Ba₂HPPd in P2₁/m was studied in r²SCAN+rVV10, where its cell volume per atom equals 25.0 Å^3/atom.
Within r2SCAN meta-GGA, BeSeO₃·H₂O in P2₁2₁2₁ is found to have a cell volume per atom of 10.3 Å^3/atom.
Within r²SCAN+U+rVV10, EuCr₂F₁₂ (europium chromium fluoride) in P1̄ is found to have a cell volume per atom of 11.9 Å^3/atom.
MnO₈P₂Ra in C2/m was studied in r²SCAN+U, where its cell volume per atom equals 13.5 Å^3/atom.
Within r²SCAN+U+rVV10, NaFeCl₃ (sodium iron chloride) in P2₁/m is found to have a cell volume per atom of 22.5 Å^3/atom.
Within r2SCAN meta-GGA, intermetallic Sc₄PtZn₃ in Pmmm is found to have a cell volume per atom of 18.2 Å^3/atom.
Within r2SCAN meta-GGA, intermetallic Ta₃Ru₂Pt in Pmma is found to have a cell volume per atom of 16.0 Å^3/atom.
intermetallic CaScMg₆ in P6̄m2 was studied in r2SCAN meta-GGA, where its cell volume per atom equals 24.6 Å^3/atom.
Within r²SCAN+rVV10, Br₂FNd in R3m is found to have a cell volume per atom of 25.6 Å^3/atom.
Within r2SCAN meta-GGA, Sr8Au2P in P-1 is found to have a cell volume per atom of 43.1 Å^3/atom.
Sc2O2Se in Fddd was studied in r2SCAN meta-GGA, where its cell volume per atom equals 14.5 Å^3/atom.
Within r²SCAN+U, SrNiCr₂O₈ (strontium nickel chromium oxide) in R3̄ is found to have a cell volume per atom of 12.3 Å^3/atom.
SrCrRhP₂ (strontium chromium rhodium phosphide) in I4̄m2 was studied in r2SCAN meta-GGA, where its cell volume per atom equals 18.5 Å^3/atom.
intermetallic Sr₂IrPt₃Al₄ in P4̄m2 was studied in r2SCAN meta-GGA, where its cell volume per atom equals 19.4 Å^3/atom.
Within r2SCAN meta-GGA, La2Rh3PdAs4 in P-4m2 is found to have a cell volume per atom of 18.9 Å^3/atom.
Li10B14O25Br2 in F23 was studied in r2SCAN meta-GGA, where its cell volume per atom equals 8.8 Å^3/atom.